Calculated properties

Task: estimate the HSE06 hybrid DFT result for a (010) slab of VNbSb4 in Cm (film thickness 7.2 Å).
Answer: DOS near EF (about ±0.2 eV) 0.353 states/eV per atom

Task: estimate the DFT (PBEsol) result for InPtRhSc in I-4m2.
Answer: Debye temperature from elastic constants 321.1 K

Q: What does PET-OMat-S (machine-learned potential) give for substitutional Cu on the Al site in CsCl-type AlPd (site fraction 1/16)?
A: The substitution energy E_sub is 0.89 eV.

Task: estimate the r2SCAN meta-GGA result for In substituting for Ir (site 2 of 2) in Zr2CrIr2CuAl2 in P-4m2 (1 in 8).
Answer: DOS near EF (about ±0.4 eV) 0.374 states/eV per atom, spin polarization near the Fermi level 31.51 %, M_tot per cell 9.872 Bohr magnetons and largest local spin magnetic moment μ_spin 3.546 Bohr magnetons

Task: estimate the HSE06 hybrid DFT result for substitutional Ag on the Ti site in A15 PtTi3 (site fraction 1/24).
Answer: substitution energy E_sub 0.92 eV

Task: estimate the HSE06 hybrid DFT result for Pt substituting for Ni (site 2 of 6) in Ni6Au2Cu2In5 in P3m1 (1 in 18) (remark: doubtful: it includes the strain energy of another functional's geometry).
Answer: substitution energy E_sub -1.07 eV

Q: What does r2SCAN meta-GGA give for the (010) surface of BaPd2Ga in Pmmn (13.9 Å film)?
A: The mean nearest-neighbour distance is 2.727 Å, the slab thickness d between the centres of the outermost atoms is 12.91 Å and the separation of the closest pair of atoms is 2.521 Å.

Q: What does r2SCAN meta-GGA give for substitutional Sn on the In site (site 5 of 5) in AlIn5As6 in Pm (site fraction 1/10)?
A: The calculated energy gap between occupied and unoccupied states is 0.000 eV.